gas-phase reaction CH3CH(OH)CH2NCH2 → CH3CH(CH2)OH + CH2N by r2SCAN+rVV10//PBE0-D3(BJ) (remark: not checked against measurements) -> reaction enthalpy at 298 K 288.0 kJ/mol
rhombohedral indium gallium zinc oxide [R3m, rhombohedral], titanium dopant on an indium site (Ti$_{In}$), ordered structure, +1 charge state, defect concentration 1×10²⁰ cm⁻³, 300 K, RTA, electron-phonon scattering neglected by HSE06 (partly with r2SCAN force constants) + T-matrix and Boltzmann transport (remark: the same calculation in r2SCAN missed its lab check on dopants that give free carriers; the defect's scattering is probably a little low; the change in the bonds probably reaches beyond the atoms calculated; the real, disordered material conducts heat much less well) -> phonon frequency (below which 50% of the heat is carried) 1.7 THz, phonon mean free path (below which 50% of the heat is carried) 220 nm
amorphous SiO2 with 4.1 OH per nm², full inhibitor layer of trimethoxy(phenyl)silane (bound by SiPh(OMe)3 + H* → SiC8H11O2* + CH4O), 1.45 nm² cell, 2.1 molecules per nm² by r2SCAN+rVV10 (remark: one patch of a glass that a learned potential made; the slab has a lower form; this layer may not form) -> diameter of the widest opening once the most weakly held molecule is removed 5.1 Å, fraction of the surface covered by the molecules' van der Waals spheres 0.90, diameter of the widest opening 2.0 Å, mean height of the molecules' top atoms above the surface 5.2 Å
bond scission of adsorbed CH$_3$C(C)OH that gives CH$_3$C(C)O* and H* on rhodium (111) by optB88-vdW//rev-vdW-DF2 (remark: the same calculation in rev-vdW-DF2 missed its lab check) -> activation barrier from the adsorbed reactant 0.57 eV
rutile-type TiO$_2$ with 2 substitutional Al on the Ti sublattice and 1 vacancy on the O sublattice per 16-formula-unit cell, most stable configuration found, (110)-oriented film, +2% in-plane biaxial strain, Cm symmetry, axes of the ideal rutile cell, a ≤ b, monodomain, fixed strain, 0 K by r2SCAN+rVV10 with PBEsol's Born charges and ε∞ (remark: this method missed its lab check; the rutile cell can't hold a distortion that may lower it; for one orientation of the dopants; the cell is polar, so this may be a frozen ferroelectric's response; undoped rutile TiO2 comes out much too soft) -> lowest principal static permittivity 51.8, middle principal static permittivity 200, highest principal static permittivity 302
gas-phase reaction Si(NEt2)(OMe)3 → SiH(OMe)3 + EtN=CHMe by transition-state theory on ωB97M-V//PBE0-D3(BJ) (remark: not checked against measurements) -> log10 of the high-pressure rate constant in s⁻¹ (200 °C) -21.2, log10 of the high-pressure rate constant in s⁻¹ (300 °C) -15.3, log10 of the high-pressure rate constant in s⁻¹ (400 °C) -11.0
the aqueous cleavage of the Si-O bond of Si(OH)2F-OSiH3 (a cluster model of SiO2) by HF with HCl, 3 further explicit waters, etchant at 1 mol/L, its parts already together, associative path by ωB97M-V/C-PCM//B3LYP-D4 (remark: this method missed its lab check; the change with temperature is unreliable) -> log10 of the Eyring rate per bond in s⁻¹ (80 °C, 1 mol/L of preassociated etchant) 3.7
SiO$_2$/Si(001) (model 3), O atom (bonded to 1 H at 1.05 Å and 2 Si at 1.72 Å; bonded to the added H; 4.2 Å into the amorphous SiO2 from the interface) at interstitial H (charge +1; 4.8 Å into the amorphous SiO2 from the interface) in a stack by PBEsol ΔSCF on HSE06 geometries (remark: atoms' shifts narrowly missed their lab check; one small model of the interface) -> core-level O 1s binding-energy shift (relative to the mean line inside the amorphous SiO2 without the defect) 2.71 eV, initial-state part of the O 1s shift (relative to the mean line inside the amorphous SiO2 without the defect) 2.83 eV, final-state (screening) part of the O 1s shift (relative to the mean line inside the amorphous SiO2 without the defect) -0.12 eV
monoclinic zirconia, nitrogen–hydrogen complex (N$_{O}$–H$_{i}$), charge -1, spin 1/2, on the O site with 3 Zr at a mean 2.09 Å, about C1 symmetry, nucleus: Zr with 7 O at 2.03 to 2.28 Å, 3.35 Å from the atom with the most spin by r2SCAN on HSE06 geometries (remark: not checked against measurements; this charge is never the stable one) -> quadrupole coupling eQVzz/h of ⁹¹Zr -22.5 MHz
baddeleyite-type hafnium oxide, carbon dopant on an oxygen site (C$_{O}$), charge state +4, 3-fold coordinated O site, C1 symmetry by PBEsol at r2SCAN's lattice -> mean distance from C to 2 O neighbours (for the defect's C) 1.318 Å
amorphous Si3N4 with 4.3 NH2 and 4.3 NH per nm², reaction N-H* + Hf(NMe2)4 → N-Hf(NMe2)3* + HNMe2 (Hf(NMe2)4 = tetrakis(dimethylamido)hafnium) at a full inhibitor layer of butanoic acid (bound by nPrCOOH + NH2* → C4H7O2* + NH3; 4.3 per nm²), less one molecule per cell,, 1.16 nm² cell, gas at 10 Pa by transition-state theory on ωB97M-V//r2SCAN+rVV10 (remark: not checked against measurements; an unconfirmed saddle; its edge-sharing tetrahedra may be unusually reactive; one patch of a glass that a learned potential made; the slab has a lower form; with estimated vibrations) -> Arrhenius activation energy of the reaction from the adsorbed state (250 °C) 1.71 eV, log10 of the rate constant of the reaction from the adsorbed state in s⁻¹ (250 °C) -7.9, log10 of the reverse rate constant in s⁻¹ (250 °C) 12.0, log10 of the reaction probability per collision (250 °C) -20.1
slab of Si(111) whose top-layer atoms are each capped with one H, etch step (*Si)SiF3 + HCl(g) → *SiH + SiClF3(g) (HCl breaking the last Si-Si back bond), computational cell spanning 1.15 nm² in the surface plane by r2SCAN+rVV10 -> length of the new Si-H bond in the product 1.49 Å
e + CoH$_2$ → H + CoH+ + 2e (dissociative ionization, gas phase) by CCSD(T)//ωB97X-D3(BJ) (remark: not checked against measurements) -> thermochemical threshold energy at 0 K 10.43 eV
bare Ru(0001), bis(ethylcyclopentadienyl)ruthenium adsorbed on a full inhibitor layer of HCOOH (bound by HCOOH → CHO2* + ½ H2; 7.6 per nm²), 1.57 nm² cell, gas at 10 Pa by transition-state theory on rev-vdW-DF2//r2SCAN+rVV10 (remark: not checked against measurements; with estimated vibrations) -> log10 of the equilibrium fractional coverage by the intact molecule, ignoring reactions (250 °C) -7.9
C$_2$H$_2$_ad → 2 CH_ad on Al/Ni-terminated NiAl(110) by optB88-vdW//rev-vdW-DF2 (remark: the same calculation in rev-vdW-DF2 missed its lab check) -> activation barrier from the adsorbed reactant 1.46 eV, energy of the transition state relative to the gas-phase reactant -0.60 eV
gas-phase reaction [SbF3]2 → 2 SbF3 by ωB97M(2)//PBE0-D3(BJ) (remark: not checked against measurements; the dimer is a loose pair) -> dissociation enthalpy at 298 K 42.7 kJ/mol
Hf$_{0.5}$Zr$_{0.5}$O$_2$ in the tetragonal P42/nmc structure with Nd replacing 12.5% of the cations, charge-balanced by vacancies on 3.12% of the O sites, fully relaxed, single Hf$_{14}$Zr$_{14}$Nd$_4$O$_{62}$ SQS by r2SCAN+rVV10 (remark: this method missed its lab check) -> energy relative to the polar Pca21 phase -19.2 meV per formula unit
hydroxylated α-Al2O3(0001), with 15.3 bridging OH per nm², recoil ejection of OH from the surface, kick along the outward normal to the group OH as a whole, which has 2 O-Al bonds to the surface and whose O lies 0.86 Å below the highest atom, 1.37 nm² cell at 0 K, one trajectory after a recoil of 8.56 eV by r2SCAN molecular dynamics (remark: the fragment may still share charge with the slab where its flight was stopped) -> force pulling the OH back (at 5.57 fs) 2.82 eV/Å, force pulling the OH back (at 11.6 fs) 2.44 eV/Å, force pulling the OH back (at 17.11 fs) 2.01 eV/Å, force pulling the OH back (at 24.38 fs) 1.53 eV/Å, force pulling the OH back (at 32.21 fs) 1.17 eV/Å, force pulling the OH back (at 39.7 fs) 0.93 eV/Å
Ag at the coincidence interface of Cu(111) with Al-terminated wurtzite AlN(0001), one solute atom per 0.72 nm², matched at 13:9 surface cells, rotated by 13.9°, AlN strained by -2.2% and -2.2% by PBEsol (remark: not checked against measurements; an idealized interface, with no sites tried inside the AlN) -> segregation energy from a substitutional site in bulk Cu (negative if bound) (most stable site) -0.26 eV
180° DW on (11$\bar{2}$0) in wurtzite-type AlN, armchair wall separating inversion domains by r2SCAN+rVV10 (remark: not checked against measurements) -> wall energy 299 mJ/m², barrier for the whole wall to move one step 305.3 mJ/m², field that removes the barrier for the whole wall to move at 0 K 28 MV/cm, change in polarization across the wall 269.7 μC/cm²
lithium–technetium neutral-atom pair in isolation, zero of energy at infinitely separated atoms, lowest electronic state obtained by scalar-relativistic ωB97M-V (remark: not checked against measurements) -> interaction energy (0.1 Å apart) 8805.4 eV, interaction energy (0.125 Å apart) 6073.0 eV, interaction energy (0.15 Å apart) 4393.2 eV, interaction energy (0.2 Å apart) 2567.0 eV, interaction energy (0.25 Å apart) 1667.7 eV, interaction energy (0.3 Å apart) 1142.9 eV
W [Im-3m], free-standing 2.92 nm thick (110) film, 13 atomic layers, 300 K, current along [1-1-1] by RPBE on rescaled r2SCAN geometries (remark: not checked against measurements) -> ballistic conductance per width 35.6 G₀/nm, ballistic conductance per cross-sectional area 0.937 ×10¹⁵ S/m², ratio to the bulk's ballistic conductance per area 1.09, ratio to the bulk's conductivity (at the same constant relaxation time) 0.923
rutile-type TiO$_2$–ZrO$_2$ superlattice with (100) interfaces, 2 and 1 cation planes in turn, stress-free, space group Pnn2, the ideal rutile cell's axes by PBEsol (remark: the same calculation in r2SCAN+rVV10 missed its lab check; the rutile cell can't hold a distortion that may lower it; the cell is polar, so this may be a frozen ferroelectric's response; undoped rutile TiO2 comes out much too soft) -> soft-mode frequency along a 168 cm-1, soft-mode frequency along b 160 cm-1, soft-mode frequency along c 246 cm-1, soft-mode share of the ionic permittivity along a 0.36, soft-mode share of the ionic permittivity along b 0.27, soft-mode share of the ionic permittivity along c 0.61
gaseous VH4⁺, triplet, rearranged, cation of: vanadium tetrahydride by PBE0-D3(BJ)//ωB97X-D3(BJ) (remark: the singlet is spin-contaminated, so the true gap may differ much) -> electronic energy of the singlet relative to the triplet 0.37 eV
gaseous IrCl3(NH2), name: amidotrichloroiridium by ωB97M-V//ωB97X-D3(BJ) -> electronic energy of the quartet relative to the doublet 0.18 eV
amorphous In-Ga-Zn-O (In:Ga:Zn = 5:1:6), O atom (bonded to 4 Zn; 3.19 Å from the defect) at an O vacancy (charge 0; the missing O was bonded to 1 In, 1 Ga and 1 Zn; nearest metals Ga at 1.5 Å, Zn at 1.7 Å, In at 2.4 Å, Zn at 3.2 Å and In at 3.7 Å) by LAK on r2SCAN geometries (remark: such values missed their lab check; a learned potential made the glass; the sign means little, as η is near 1) -> quadrupole coupling C_Q of ¹⁷O -2.43 MHz
Si$_{0.5}$Ge$_{0.5}$(100)-(2×1):H (1 H per dimer atom), reaction Ge-H* + HfCl4 → Ge-Cl* + HfHCl3, 1.22 nm² periodic slab, gas held at 10 Pa by transition-state theory on optB88-vdW//r2SCAN+rVV10 (remark: r2SCAN+rVV10 missed its lab check on sticking probabilities; one random arrangement of the alloy; with estimated vibrations) -> log10 of the net rate per site in s⁻¹, ignoring competing reactions (150 °C) -9.0, log10 of the net rate per site in s⁻¹, ignoring competing reactions (250 °C) -6.5, log10 of the net rate per site in s⁻¹, ignoring competing reactions (350 °C) -5.0, log10 of the net rate per site in s⁻¹, ignoring competing reactions (450 °C) -4.1
tetragonal molybdenum disilicide [I4/mmm, tetragonal], copper in an interstitial position (Cu$_{i}$) by r2SCAN (remark: not checked against measurements; may not be converged with the cell's size) -> solution energy (against bulk Cu) 3.09 eV
dissociation of Mo((CH$_3$)$_3$CNH$_2$)(NH$_2$)* into Mo(NH$_2$)* and (CH$_3$)$_3$CNH$_2$* on Mo/N-terminated β-Mo$_2$N(001) by rev-vdW-DF2 (remark: this method missed its lab check; an earlier saddle may be higher) -> activation barrier from the adsorbed reactant 0.89 eV
cubic cobalt monosilicide [P2$_1$3, cubic], unsupported 0.66-nm-thick nanosheet with (100) faces, made, 12-atomic-layer slab, Co/Si termination on both sides, each cut 1.32 Å above the adjacent Co/Si layer by r2SCAN (remark: magnetic here, unlike the bulk, perhaps spuriously) -> relaxed interlayer spacing (layers 1 and 2 from the top) 0.152 Å, relaxed interlayer spacing (layers 2 and 3 from the top) 1.177 Å, relaxed interlayer spacing (layers 3 and 4 from the top, negative as they have swapped) -0.072 Å
gaseous InMe2(NEtMe), name: (ethylmethylamido)dimethylindium by ωB97M-V//ωB97X-D3(BJ) (remark: not checked against measurements) -> vertical ionization energy 7.40 eV, adiabatic ionization energy 6.87 eV, adiabatic electron affinity 0.32 eV, anion vertical detachment energy 1.12 eV
gas-phase reaction B(NMe2)2(OiPr) → B(NMe2)(OiPr) + NMe2 by PBE0-D3(BJ) (remark: not checked against measurements) -> bond dissociation enthalpy at 298 K 432.3 kJ/mol, reaction entropy at 298 K and 1 bar 215 J/(mol K)